Computed values

We ran RPBE//rev-vdW-DF2 on the SiH3CH3* → CH3* + SiH3* step on Si-terminated tetragonal-phase MoSi2(112) at an I pre-coverage of 5.6 nm⁻² (surface cell area 1.24 nm²) (remark: the surface itself rearranges; the barrier may be far too high, as the path may not begin at the reactant's lowest pose; the layer rearranges into a higher form than its reference, and a lower one may exist; the search may have missed a lower arrangement of the layer) and found that its reverse barrier referenced to the products adsorbed separately is 1.79 eV. We ran rev-vdW-DF2 on the reaction MoOCl4* → MoOCl3* + Cl* on Mo(110) precovered with 10.7 O per nm² (1.12 nm² cell) (remark: this method missed its lab check on clean surfaces' barriers; the layer rearranges into a higher form than its reference, and a lower one may exist; an adsorbed state may be short-lived; it may split as it lands; a ligand has nearly left the adsorbed molecule; the layer has a lower arrangement that the search missed; the barrier may be far too high, as the path may not begin at the reactant's lowest pose; a lower path, on which other bonds change too, may exist) and found that its reverse barrier referenced to the products adsorbed separately is 2.02 eV. When SiHCl3(ad) → SiHCl2(ad) + Cl(ad) on RuSi(110) (CsCl prototype, Ru/Si-terminated) with TMM precoverage 2.1 nm⁻² (0.97 nm² cell, tmm: trimethylenemethane) is calculated with optB88-vdW//rev-vdW-DF2 (remark: the same calculation in rev-vdW-DF2 missed its lab check on clean surfaces' barriers), the reverse barrier referenced to the products adsorbed separately is 1.86 eV and the TS energy vs. gas-phase reactant is 0.09 eV. We ran r²SCAN+rVV10//rev-vdW-DF2 on the dissociation of adsorbed SiH4 into adsorbed SiH3 and H on the Br-covered, Si-terminated Mo3Si(110) surface (7.4 Br nm⁻²) (surface cell area 1.35 nm²) (remark: the same calculation in rev-vdW-DF2 missed its lab check on clean surfaces' barriers; the layer rearranges into a higher form than its reference, and a lower one may exist; an adsorbed state may be short-lived) and found that its reverse barrier referenced to the products adsorbed separately is 0.39 eV. When the reaction SiH4* → SiH3* + H* on Rh(111) precovered with 2.5 Me-amd per nm² (1.57 nm² cell, Me-amd: N,N'-dimethylacetamidinate) is calculated with RPBE//rev-vdW-DF2 (remark: a bond is so stretched that an adsorbate may be little more than its pieces; the path may rise further; only an estimate, as no saddle converged), the reverse barrier referenced to the products adsorbed separately is 2.34 eV.